Relaxed structures from a DFT study of Al on Hf's site next to Sc on Hf's site in HfO2 (Pca21)

They can include metastable forms, forms that only their symmetry keeps from distorting, and reference structures, such as a clean host or a free molecule. Many lattices were held, and may come from another functional. Learned potentials proposed many of the starting structures, and made any amorphous part.

A supercell with the defect (1 Al, 46 Hf, 96 O and 1 Sc atoms, charge -1, net moment 1 μB), relaxed in HSE06:
144
Lattice="-5.2461 -10.0602 5.0588 -5.2461 5.0301 -10.1176 5.2461 -5.0301 -10.1176" pbc="T T T"
Hf -0.16 -1.135 -17.746
O -1.395 0.189 -16.493
O -1.418 -4.84 -16.439
O -0.708 -2.166 -15.911
Hf -2.459 -6.187 -15.158
Hf 0.169 -3.842 -15.175
Hf -2.444 -1.175 -15.192
Al -4.848 -8.935 -14.927
O -3.844 -5.22 -13.908
O -1.22 -4.835 -13.916
O -3.832 -0.197 -13.918
O -1.209 0.186 -13.94
O -1.915 -7.192 -13.367
O -4.55 -2.864 -13.366
O 0.692 -2.844 -13.382
O -1.93 -2.167 -13.374
O -4.528 -7.908 -13.339
Hf -2.816 1.175 -12.654
Hf -2.775 -8.868 -12.618
Hf -5.425 -6.229 -12.637
Hf -0.178 -6.191 -12.641
Hf -2.808 -3.851 -12.638
Hf 2.437 -3.859 -12.636
Hf -0.175 -1.16 -12.648
O 3.664 -5.031 -11.534
O -4.021 -10.254 -11.379
O -1.403 -9.879 -11.368
O -4.041 -5.218 -11.373
O 1.136 -5.2 -11.374
O -1.436 -4.842 -11.383
O -4.044 -0.186 -11.387
O -1.438 0.186 -11.398
O -3.338 2.182 -10.852
O -3.321 -7.886 -10.824
O -5.94 -7.197 -10.798
O -0.719 -7.211 -10.845
O -3.339 -2.854 -10.841
O 1.979 -2.876 -10.846
O -5.955 -2.176 -10.816
O -0.699 -2.164 -10.846
Hf -2.443 -11.243 -10.109
Hf -5.052 -8.883 -10.108
Hf 0.179 -8.88 -10.12
Hf -2.444 -6.199 -10.101
Hf 2.804 -6.189 -10.128
Hf -5.084 -3.871 -10.104
Hf 0.195 -3.833 -10.11
Hf -2.457 -1.171 -10.124
Hf -5.08 1.164 -10.115
O 4.162 -4.818 -8.994
O -3.816 -10.247 -8.853
O -1.194 -9.882 -8.851
O 1.447 -5.199 -8.854
O -1.191 -4.85 -8.855
O -3.842 -0.195 -8.855
O -1.234 0.192 -8.872
O -3.826 -5.211 -8.845
O -6.458 -4.849 -8.837
O -6.463 0.186 -8.848
O -1.888 -12.241 -8.296
O -4.526 -7.891 -8.298
O 0.723 -7.876 -8.319
O -7.159 -7.208 -8.298
O -1.91 -7.216 -8.3
O 3.344 -7.177 -8.295
O -4.544 -2.858 -8.301
O 0.721 -2.847 -8.312
O -7.184 -2.176 -8.274
O -1.912 -2.18 -8.329
O -4.528 2.189 -8.328
Hf -0.152 -11.238 -7.613
Hf 2.455 -8.865 -7.578
Hf -5.425 -6.215 -7.578
Hf -0.17 -6.204 -7.579
Hf -2.799 -3.85 -7.577
Hf 2.478 -3.838 -7.602
Hf -5.436 -1.183 -7.577
Hf -0.177 -1.166 -7.599
Hf -2.806 1.172 -7.591
Hf -2.778 -8.921 -7.544
Hf -8.11 -3.859 -7.531
O -1.411 0.182 -6.353
O 1.207 -10.265 -6.321
O -4.086 -10.2 -6.348
O -1.382 -9.99 -6.316
O -4.046 -5.216 -6.318
O 1.213 -5.22 -6.323
O -1.417 -4.855 -6.324
O -6.695 -4.843 -6.31
O -4.048 -0.182 -6.329
O -9.371 -5.148 -6.246
O -0.477 -12.578 -5.786
O -3.314 -7.898 -5.764
O 1.91 -7.899 -5.775
O -5.955 -7.194 -5.774
O -0.715 -7.235 -5.796
O 1.932 -2.872 -5.771
O -3.346 -2.849 -5.789
O -5.991 -2.189 -5.777
O -0.711 -2.185 -5.812
O -3.322 2.164 -5.776
O -8.67 -2.84 -5.701
Hf -5.08 -8.888 -5.06
Hf -2.438 -1.171 -5.054
Sc -2.507 -11.23 -4.965
Hf 0.147 -8.918 -5.048
Hf -7.714 -6.202 -5.048
Hf -2.446 -6.208 -5.048
Hf -5.075 -3.856 -5.044
Hf 0.18 -3.846 -5.048
O -3.878 -10.232 -3.783
O -1.21 -9.864 -3.769
O -9.041 -5.174 -3.785
O -3.824 -5.211 -3.792
O -1.198 -4.865 -3.799
O -6.441 -4.845 -3.784
O -3.841 -0.194 -3.798
O -1.194 0.182 -3.842
O -4.539 -7.88 -3.251
O -1.916 -7.209 -3.25
O -4.543 -2.855 -3.25
O 0.703 -2.855 -3.254
O -1.903 -2.209 -3.307
O -1.903 -12.219 -3.178
O -7.168 -7.197 -3.247
Hf -2.792 -8.906 -2.537
Hf -5.414 -6.209 -2.523
Hf -0.178 -6.216 -2.521
Hf -2.788 -3.849 -2.525
Hf -0.189 -1.142 -2.483
O -4.03 -10.264 -1.254
O -4.038 -5.222 -1.258
O -1.425 -4.867 -1.265
O -1.415 -9.874 -1.246
O -3.323 -7.892 -0.743
O -5.953 -7.213 -0.727
O -3.338 -2.853 -0.738
O -0.719 -2.225 -0.73
Hf -2.446 -11.236 0.018
Hf -5.065 -8.894 -0.008
Hf -2.459 -6.224 0.014
O -3.83 -10.251 1.3
O -3.837 -5.211 1.272
O -4.512 -7.866 1.746
